{"formula": "Ca2InTe5Y", "sg": "P2_1", "xc": "DFT-PBE", "mean distance between the calcium site and the 8 closest atoms [Å]": 3.450}